DFT results

| Compound | Space group | Case | Method | Remark | Result |
|---|---|---|---|---|---|
| C14 YOs2 | - | structure optimized with r2SCAN | PBEsol + Boltzmann transport with a constant mean free path | the same calculation in r2SCAN missed its lab check; a component's sign depends on the scattering that is assumed | ordinary low-field Hall coefficient RH for B ∥ a at 295 K (negative for electrons) 1.13 ×10⁻¹⁰ m³/C; ordinary Hall coefficient R0 in the low-field limit (T = 295 K, H ∥ c, negative for electrons) 1.96 ×10⁻¹⁰ m³/C; ordinary Hall effect (OHE) coefficient averaged over orientations at 295 K (weak field, negative for electrons) 1.41 ×10⁻¹⁰ m³/C |
| Zr2Al4C5 | R-3m | structure optimized with r2SCAN | PBEsol + Boltzmann transport with a constant mean free path | the same calculation in r2SCAN missed its lab check; so anisotropic that a polycrystal's value can lie far from the mean | ordinary low-field Hall coefficient RH for B ∥ a at 295 K (negative for electrons) 11.9 ×10⁻¹⁰ m³/C; ordinary Hall coefficient R0 in the low-field limit (T = 295 K, H ∥ c, negative for electrons) -0.555 ×10⁻¹⁰ m³/C; ordinary Hall effect (OHE) coefficient averaged over orientations at 295 K (weak field, negative for electrons) 7.72 ×10⁻¹⁰ m³/C |
| Heusler ScCu2Ga | Fm-3m | structure optimized with r2SCAN | r2SCAN + Boltzmann transport with a constant mean free path | this method missed its lab check | normal Hall coefficient at 295 K (low field, negative for n-type conduction) 2.57 ×10⁻¹⁰ m³/C |
| Zr5RuSb3 | P6_3/mcm | structure optimized with r2SCAN | HSE06 + Boltzmann transport with a constant mean free path | the same calculation in r2SCAN missed its lab check; the mean Hall coefficient's sign depends on the scattering that is assumed | ordinary low-field Hall coefficient RH for B ∥ a at 295 K (negative for electrons) 3.34 ×10⁻¹⁰ m³/C; ordinary Hall coefficient R0 in the low-field limit (T = 295 K, H ∥ c, negative for electrons) -1.45 ×10⁻¹⁰ m³/C; ordinary Hall effect (OHE) coefficient averaged over orientations at 295 K (weak field, negative for electrons) 1.74 ×10⁻¹⁰ m³/C |
| Chevrel-phase YMo6S8 | R-3 | r2SCAN structure | r2SCAN+SOC + Boltzmann transport with a constant relaxation time | the same calculation in r2SCAN missed its lab check on Hall coefficients for a constant mean free path; so anisotropic that a polycrystal's value can lie far from the mean | ordinary low-field Hall coefficient RH for B ∥ a at 295 K (negative for electrons) 13.8 ×10⁻¹⁰ m³/C; ordinary Hall coefficient R0 in the low-field limit (T = 295 K, H ∥ c, negative for electrons) 44.7 ×10⁻¹⁰ m³/C; ordinary Hall effect (OHE) coefficient averaged over orientations at 295 K (weak field, negative for electrons) 24.1 ×10⁻¹⁰ m³/C |
| rock-salt LaSb | - | - | PBEsol + Boltzmann transport with electron-phonon scattering | the same calculation in r2SCAN missed its lab check on Hall coefficients for a constant mean free path; without dispersion, so weakly bound layers or chains may lie too far apart; may not be converged | normal Hall coefficient at 295 K (low field, negative for n-type conduction) -5.01 ×10⁻¹⁰ m³/C; lattice-scattering-limited Hall mobility at 295 K 12 cm²/Vs |
| Ti2InN | P63/mmc | r2SCAN structure | r2SCAN + Boltzmann transport with a constant relaxation time | this method missed its lab check on Hall coefficients for a constant mean free path | ordinary low-field Hall coefficient RH for B ∥ a at 295 K (negative for electrons) -8.81 ×10⁻¹⁰ m³/C; ordinary Hall coefficient R0 in the low-field limit (T = 295 K, H ∥ c, negative for electrons) -7.83 ×10⁻¹⁰ m³/C; ordinary Hall effect (OHE) coefficient averaged over orientations at 295 K (weak field, negative for electrons) -8.49 ×10⁻¹⁰ m³/C |
| Ta4N5 | I4/m | structure optimized with r2SCAN | HSE06 + Boltzmann transport with a constant mean free path | the same calculation in r2SCAN missed its lab check; so anisotropic that a polycrystal's value can lie far from the mean | ordinary low-field Hall coefficient RH for B ∥ a at 295 K (negative for electrons) -2.46 ×10⁻¹⁰ m³/C; ordinary Hall coefficient R0 in the low-field limit (T = 295 K, H ∥ c, negative for electrons) -17.1 ×10⁻¹⁰ m³/C; ordinary Hall effect (OHE) coefficient averaged over orientations at 295 K (weak field, negative for electrons) -7.33 ×10⁻¹⁰ m³/C |
| BaPt2Cd4 | P42/mnm | r2SCAN structure | HSE06 + Boltzmann transport with a constant mean free path | the same calculation in r2SCAN missed its lab check | ordinary low-field Hall coefficient RH for B ∥ a at 295 K (negative for electrons) 0.816 ×10⁻¹⁰ m³/C; ordinary Hall coefficient R0 in the low-field limit (T = 295 K, H ∥ c, negative for electrons) 0.205 ×10⁻¹⁰ m³/C; ordinary Hall effect (OHE) coefficient averaged over orientations at 295 K (weak field, negative for electrons) 0.612 ×10⁻¹⁰ m³/C |
| Ru3Sn7 | Im-3m | structure optimized with r2SCAN | r2SCAN + Boltzmann transport with a constant relaxation time | this method missed its lab check on Hall coefficients for a constant mean free path | normal Hall coefficient at 295 K (low field, negative for n-type conduction) 9.37 ×10⁻¹⁰ m³/C |
| NbNiB | Cmcm | r2SCAN structure, axes c < a < b | r2SCAN+SOC + Boltzmann transport with a constant mean free path | the same calculation in r2SCAN missed its lab check; the mean Hall coefficient's sign depends on the scattering that is assumed; so anisotropic that a polycrystal's value can lie far from the mean | ordinary low-field Hall coefficient RH for B ∥ a at 295 K (negative for electrons) -1.17 ×10⁻¹⁰ m³/C; ordinary low-field Hall coefficient RH for B ∥ b at 295 K (negative for electrons) 3.41 ×10⁻¹⁰ m³/C; ordinary Hall coefficient R0 in the low-field limit (T = 295 K, H ∥ c, negative for electrons) -2.02 ×10⁻¹⁰ m³/C; ordinary Hall effect (OHE) coefficient averaged over orientations at 295 K (weak field, negative for electrons) 0.073 ×10⁻¹⁰ m³/C |
| LuNiGa2 | Cmcm | geometry optimized at the r²SCAN level, axis convention a < c < b | PBEsol + Boltzmann transport with a constant relaxation time | the same calculation in r2SCAN missed its lab check on Hall coefficients for a constant mean free path | ordinary low-field Hall coefficient RH for B ∥ a at 295 K (negative for electrons) 1.25 ×10⁻¹⁰ m³/C; ordinary low-field Hall coefficient RH for B ∥ b at 295 K (negative for electrons) 4.67 ×10⁻¹⁰ m³/C; ordinary Hall coefficient R0 in the low-field limit (T = 295 K, H ∥ c, negative for electrons) 3.77 ×10⁻¹⁰ m³/C; ordinary Hall effect (OHE) coefficient averaged over orientations at 295 K (weak field, negative for electrons) 3.23 ×10⁻¹⁰ m³/C |
| Sc2BC2 | I4/mmm | r2SCAN structure | PBEsol + Boltzmann transport with a constant relaxation time | the same calculation in r2SCAN missed its lab check on Hall coefficients for a constant mean free path; a component's sign depends on the scattering that is assumed | ordinary low-field Hall coefficient RH for B ∥ a at 295 K (negative for electrons) -0.350 ×10⁻¹⁰ m³/C; ordinary Hall coefficient R0 in the low-field limit (T = 295 K, H ∥ c, negative for electrons) 1.79 ×10⁻¹⁰ m³/C; ordinary Hall effect (OHE) coefficient averaged over orientations at 295 K (weak field, negative for electrons) 0.363 ×10⁻¹⁰ m³/C |
| YRh3Si2 | Imma | geometry optimized at the r²SCAN level, axis convention c < a < b | r2SCAN + Boltzmann transport with a constant relaxation time | this method missed its lab check on Hall coefficients for a constant mean free path; a component's sign depends on the scattering that is assumed; so anisotropic that a polycrystal's value can lie far from the mean | ordinary low-field Hall coefficient RH for B ∥ a at 295 K (negative for electrons) 12.1 ×10⁻¹⁰ m³/C; ordinary low-field Hall coefficient RH for B ∥ b at 295 K (negative for electrons) 26.6 ×10⁻¹⁰ m³/C; ordinary Hall coefficient R0 in the low-field limit (T = 295 K, H ∥ c, negative for electrons) 32.7 ×10⁻¹⁰ m³/C; ordinary Hall effect (OHE) coefficient averaged over orientations at 295 K (weak field, negative for electrons) 23.8 ×10⁻¹⁰ m³/C |
| L12 TiPt3 | - | structure optimized with r2SCAN | PBEsol + Boltzmann transport with a constant mean free path | the same calculation in r2SCAN missed its lab check; the mean Hall coefficient's sign depends on the scattering that is assumed; may not be converged | normal Hall coefficient at 295 K (low field, negative for n-type conduction) 0.209 ×10⁻¹⁰ m³/C |
| Ni3ZnB2 | C2/m | r2SCAN-optimized geometry with lattice parameters b < c < a | HSE06 + Boltzmann transport with a constant relaxation time | the same calculation in r2SCAN missed its lab check on Hall coefficients for a constant mean free path | ordinary Hall effect (OHE) coefficient averaged over orientations at 295 K (weak field, negative for electrons) 0.956 ×10⁻¹⁰ m³/C |
| TaOsTe4 | Pmn2_1 | crystal structure from r²SCAN, cell edges a, b, c in order of increasing length | HSE06 + Boltzmann transport with a constant mean free path | the same calculation in r2SCAN missed its lab check; without dispersion, so weakly bound layers or chains may lie too far apart; so anisotropic that a polycrystal's value can lie far from the mean | ordinary low-field Hall coefficient RH for B ∥ a at 295 K (negative for electrons) 108 ×10⁻¹⁰ m³/C; ordinary low-field Hall coefficient RH for B ∥ b at 295 K (negative for electrons) 26.1 ×10⁻¹⁰ m³/C; ordinary Hall coefficient R0 in the low-field limit (T = 295 K, H ∥ c, negative for electrons) 18.2 ×10⁻¹⁰ m³/C; ordinary Hall effect (OHE) coefficient averaged over orientations at 295 K (weak field, negative for electrons) 50.8 ×10⁻¹⁰ m³/C |
| V8N | P4_2/mnm | structure optimized with r2SCAN | r2SCAN + Boltzmann transport with a constant mean free path | this method missed its lab check; so anisotropic that a polycrystal's value can lie far from the mean | ordinary low-field Hall coefficient RH for B ∥ a at 295 K (negative for electrons) 1.58 ×10⁻¹⁰ m³/C; ordinary Hall coefficient R0 in the low-field limit (T = 295 K, H ∥ c, negative for electrons) 2.27 ×10⁻¹⁰ m³/C; ordinary Hall effect (OHE) coefficient averaged over orientations at 295 K (weak field, negative for electrons) 1.81 ×10⁻¹⁰ m³/C |
| Pd4S | P-42_1c | structure optimized with r2SCAN | r2SCAN+SOC + Boltzmann transport with a constant mean free path | the same calculation in r2SCAN missed its lab check; the mean Hall coefficient's sign depends on the scattering that is assumed | ordinary low-field Hall coefficient RH for B ∥ a at 295 K (negative for electrons) 3.42 ×10⁻¹⁰ m³/C; ordinary Hall coefficient R0 in the low-field limit (T = 295 K, H ∥ c, negative for electrons) -0.628 ×10⁻¹⁰ m³/C; ordinary Hall effect (OHE) coefficient averaged over orientations at 295 K (weak field, negative for electrons) 2.07 ×10⁻¹⁰ m³/C |
| Ba7Al4Ge9 | Fmm2 | geometry optimized at the r²SCAN level, axis convention c < a < b | PBEsol + Boltzmann transport with a constant relaxation time | the same calculation in r2SCAN missed its lab check on Hall coefficients for a constant mean free path; so anisotropic that a polycrystal's value can lie far from the mean | ordinary low-field Hall coefficient RH for B ∥ a at 295 K (negative for electrons) -5.64 ×10⁻¹⁰ m³/C; ordinary low-field Hall coefficient RH for B ∥ b at 295 K (negative for electrons) -4.49 ×10⁻¹⁰ m³/C; ordinary Hall coefficient R0 in the low-field limit (T = 295 K, H ∥ c, negative for electrons) -23.8 ×10⁻¹⁰ m³/C; ordinary Hall effect (OHE) coefficient averaged over orientations at 295 K (weak field, negative for electrons) -11.3 ×10⁻¹⁰ m³/C |
| La2Zn5Pb | Cmcm | r2SCAN structure, axes a < c < b | LAK + Boltzmann transport with a constant relaxation time | the same calculation in r2SCAN missed its lab check on Hall coefficients for a constant mean free path; a component's sign depends on the scattering that is assumed; so anisotropic that a polycrystal's value can lie far from the mean | ordinary low-field Hall coefficient RH for B ∥ a at 295 K (negative for electrons) -9.02 ×10⁻¹⁰ m³/C; ordinary low-field Hall coefficient RH for B ∥ b at 295 K (negative for electrons) 0.590 ×10⁻¹⁰ m³/C; ordinary Hall coefficient R0 in the low-field limit (T = 295 K, H ∥ c, negative for electrons) 6.30 ×10⁻¹⁰ m³/C; ordinary Hall effect (OHE) coefficient averaged over orientations at 295 K (weak field, negative for electrons) -0.708 ×10⁻¹⁰ m³/C |
| L10 PtHg | - | structure optimized with r2SCAN | HSE06 + Boltzmann transport with a constant mean free path | the same calculation in r2SCAN missed its lab check; the mean Hall coefficient's sign depends on the scattering that is assumed | ordinary low-field Hall coefficient RH for B ∥ a at 295 K (negative for electrons) -0.494 ×10⁻¹⁰ m³/C; ordinary Hall coefficient R0 in the low-field limit (T = 295 K, H ∥ c, negative for electrons) 2.04 ×10⁻¹⁰ m³/C; ordinary Hall effect (OHE) coefficient averaged over orientations at 295 K (weak field, negative for electrons) 0.350 ×10⁻¹⁰ m³/C |
| LaPt2B2C | I4/mmm | structure optimized with r2SCAN | r2SCAN + Boltzmann transport with a constant mean free path | this method missed its lab check | ordinary low-field Hall coefficient RH for B ∥ a at 295 K (negative for electrons) -2.04 ×10⁻¹⁰ m³/C; ordinary Hall coefficient R0 in the low-field limit (T = 295 K, H ∥ c, negative for electrons) -3.31 ×10⁻¹⁰ m³/C; ordinary Hall effect (OHE) coefficient averaged over orientations at 295 K (weak field, negative for electrons) -2.46 ×10⁻¹⁰ m³/C |
| hexagonal Ti5Si3 | - | structure optimized with r2SCAN | HSE06 + Boltzmann transport with a constant relaxation time | the same calculation in r2SCAN missed its lab check on Hall coefficients for a constant mean free path | ordinary low-field Hall coefficient RH for B ∥ a at 295 K (negative for electrons) 1.65 ×10⁻¹⁰ m³/C; ordinary Hall coefficient R0 in the low-field limit (T = 295 K, H ∥ c, negative for electrons) 9.38 ×10⁻¹⁰ m³/C; ordinary Hall effect (OHE) coefficient averaged over orientations at 295 K (weak field, negative for electrons) 4.23 ×10⁻¹⁰ m³/C |
| Ba2MgIr4Ge4 | Cmcm | r2SCAN structure, axes b < a < c | r2SCAN+SOC + Boltzmann transport with a constant relaxation time | the same calculation in r2SCAN missed its lab check on Hall coefficients for a constant mean free path; a component's sign depends on the scattering that is assumed; so anisotropic that a polycrystal's value can lie far from the mean | ordinary low-field Hall coefficient RH for B ∥ a at 295 K (negative for electrons) -3.24 ×10⁻¹⁰ m³/C; ordinary low-field Hall coefficient RH for B ∥ b at 295 K (negative for electrons) -12.8 ×10⁻¹⁰ m³/C; ordinary Hall coefficient R0 in the low-field limit (T = 295 K, H ∥ c, negative for electrons) -4.95 ×10⁻¹⁰ m³/C; ordinary Hall effect (OHE) coefficient averaged over orientations at 295 K (weak field, negative for electrons) -7.00 ×10⁻¹⁰ m³/C |
| Hf2Ni2Sn | P4/mbm | r2SCAN structure | r2SCAN+SOC + Boltzmann transport with a constant mean free path | the same calculation in r2SCAN missed its lab check; so anisotropic that a polycrystal's value can lie far from the mean | ordinary low-field Hall coefficient RH for B ∥ a at 295 K (negative for electrons) 0.186 ×10⁻¹⁰ m³/C; ordinary Hall coefficient R0 in the low-field limit (T = 295 K, H ∥ c, negative for electrons) 10.6 ×10⁻¹⁰ m³/C; ordinary Hall effect (OHE) coefficient averaged over orientations at 295 K (weak field, negative for electrons) 3.67 ×10⁻¹⁰ m³/C |
| ZrCuSiP | P4/nmm | structure optimized with r2SCAN | r2SCAN + Boltzmann transport with a constant relaxation time | this method missed its lab check on Hall coefficients for a constant mean free path; a component's sign depends on the scattering that is assumed; so anisotropic that a polycrystal's value can lie far from the mean | ordinary low-field Hall coefficient RH for B ∥ a at 295 K (negative for electrons) -8.73 ×10⁻¹⁰ m³/C; ordinary Hall coefficient R0 in the low-field limit (T = 295 K, H ∥ c, negative for electrons) 3.44 ×10⁻¹⁰ m³/C; ordinary Hall effect (OHE) coefficient averaged over orientations at 295 K (weak field, negative for electrons) -4.68 ×10⁻¹⁰ m³/C |
| LuOs3B2 | P6/mmm | structure optimized with r2SCAN | LAK + Boltzmann transport with a constant mean free path | the same calculation in r2SCAN missed its lab check; the mean Hall coefficient's sign depends on the scattering that is assumed | ordinary low-field Hall coefficient RH for B ∥ a at 295 K (negative for electrons) 0.146 ×10⁻¹⁰ m³/C; ordinary Hall coefficient R0 in the low-field limit (T = 295 K, H ∥ c, negative for electrons) 1.83 ×10⁻¹⁰ m³/C; ordinary Hall effect (OHE) coefficient averaged over orientations at 295 K (weak field, negative for electrons) 0.706 ×10⁻¹⁰ m³/C |
| CaPdSn2 | Cmcm | geometry optimized at the r²SCAN level, axis convention a < c < b | HSE06 + Boltzmann transport with a constant mean free path | the same calculation in r2SCAN missed its lab check; a component's sign depends on the scattering that is assumed | ordinary low-field Hall coefficient RH for B ∥ a at 295 K (negative for electrons) -2.09 ×10⁻¹⁰ m³/C; ordinary low-field Hall coefficient RH for B ∥ b at 295 K (negative for electrons) 3.79 ×10⁻¹⁰ m³/C; ordinary Hall coefficient R0 in the low-field limit (T = 295 K, H ∥ c, negative for electrons) 2.65 ×10⁻¹⁰ m³/C; ordinary Hall effect (OHE) coefficient averaged over orientations at 295 K (weak field, negative for electrons) 1.45 ×10⁻¹⁰ m³/C |
| Mg2Hg | Pnma | structure optimized with r2SCAN, axes chosen so that c > a > b | r2SCAN + Boltzmann transport with a constant mean free path | this method missed its lab check; the mean Hall coefficient's sign depends on the scattering that is assumed; the bands' parts of the mean Hall coefficient nearly cancel, so unequal scattering could change even its sign | ordinary low-field Hall coefficient RH for B ∥ a at 295 K (negative for electrons) 0.682 ×10⁻¹⁰ m³/C; ordinary low-field Hall coefficient RH for B ∥ b at 295 K (negative for electrons) -2.32 ×10⁻¹⁰ m³/C; ordinary Hall coefficient R0 in the low-field limit (T = 295 K, H ∥ c, negative for electrons) 0.349 ×10⁻¹⁰ m³/C; ordinary Hall effect (OHE) coefficient averaged over orientations at 295 K (weak field, negative for electrons) -0.431 ×10⁻¹⁰ m³/C |
| CaZn11 | I4_1/amd | structure optimized with r2SCAN | PBEsol + Boltzmann transport with a constant relaxation time | the same calculation in r2SCAN missed its lab check on Hall coefficients for a constant mean free path; the mean Hall coefficient's sign depends on the scattering that is assumed | ordinary low-field Hall coefficient RH for B ∥ a at 295 K (negative for electrons) -1.94 ×10⁻¹⁰ m³/C; ordinary Hall coefficient R0 in the low-field limit (T = 295 K, H ∥ c, negative for electrons) -0.091 ×10⁻¹⁰ m³/C; ordinary Hall effect (OHE) coefficient averaged over orientations at 295 K (weak field, negative for electrons) -1.32 ×10⁻¹⁰ m³/C |
| Ti2TlC MAX phase | - | structure optimized with r2SCAN | r2SCAN+SOC + Boltzmann transport with a constant mean free path | the same calculation in r2SCAN missed its lab check; so anisotropic that a polycrystal's value can lie far from the mean | ordinary low-field Hall coefficient RH for B ∥ a at 295 K (negative for electrons) 3.07 ×10⁻¹⁰ m³/C; ordinary Hall coefficient R0 in the low-field limit (T = 295 K, H ∥ c, negative for electrons) 4.45 ×10⁻¹⁰ m³/C; ordinary Hall effect (OHE) coefficient averaged over orientations at 295 K (weak field, negative for electrons) 3.53 ×10⁻¹⁰ m³/C |